Calculated properties

Fr3LaF6 (No. 12) by DFT-r2SCAN => formation energy from the elements -3.46 eV per atom
TlTeS3 (No. 12) by r2SCAN+rVV10 => formation energy from the elements -0.12 eV per atom
Pt2AuGa (No. 123) by DFT-r2SCAN => formation energy from the elements -0.39 eV per atom
Rb2LiScBr6 (No. 225) by r2SCAN+rVV10 => formation energy from the elements -1.97 eV per atom
Ru2NbAl (P4/mmm) by DFT-r2SCAN => formation energy from the elements -0.67 eV per atom
WRh2Ir (No. 38) by DFT-r2SCAN => formation energy from the elements -0.32 eV per atom
K4NaMg3F12 (No. 229) by DFT-r2SCAN => formation energy from the elements -3.25 eV per atom
C12H22BN (P21) by r2SCAN+rVV10 => formation energy from the elements -0.13 eV per atom
YFe5B2 (No. 71) by DFT-r2SCAN => formation energy from the elements -0.22 eV per atom
SrPdCuAl5 (No. 44) by DFT-r2SCAN => formation energy from the elements -0.49 eV per atom
K2SrZrSe4 (No. 10) by r2SCAN+rVV10 => formation energy from the elements -1.76 eV per atom
La2Zn4GaAl3 (No. 115) by DFT-r2SCAN => formation energy from the elements -0.49 eV per atom
BiSnTe2 (Cmcm) by r2SCAN+rVV10 => formation energy from the elements -0.16 eV per atom
RbTl2TaI8 (No. 10) by r2SCAN+rVV10 => formation energy from the elements -0.74 eV per atom
HfTa3Mn8 (No. 156) by DFT-r2SCAN => formation energy from the elements -0.08 eV per atom
Cr2Co21B6 (No. 225) by DFT-r2SCAN => formation energy from the elements -0.08 eV per atom
PuGa4 (No. 74) by DFT-r2SCAN => formation energy from the elements -0.38 eV per atom
Pd7Ga (Fm-3m) by DFT-r2SCAN => formation energy from the elements -0.24 eV per atom
Co3Sn7 (No. 229) by DFT-r2SCAN => formation energy from the elements 0.12 eV per atom
ordered Ba0.75Sr0.25Pd2 (No. 160) by DFT-r2SCAN => formation energy from the elements -0.64 eV per atom
NbIBr3Cl (No. 2) by r2SCAN+rVV10 => formation energy from the elements -1.02 eV per atom
Ra2GdTaO6 (No. 225) by DFT-r2SCAN => formation energy from the elements -3.37 eV per atom
Na2CeSnCl8 (P2/m) by r2SCAN+rVV10 => formation energy from the elements -1.95 eV per atom
NiV3(PO4)4 (Pm) by r2SCAN+U => formation energy from the elements -2.40 eV per atom